HSE06-D3(BJ)//r2SCAN+rVV10 predicts that a neutral N atom on P's site in clean InP(001) with the (2×4) mixed-dimer reconstruction (2.77 nm² supercell) (remark: r2SCAN+rVV10 missed its lab check) has a segregation energy from the seventh atomic layer to the third atomic layer (negative if favourable) of -0.27 eV and a segregation energy from the seventh atomic layer to the fifth atomic layer (negative if favourable) of -0.18 eV.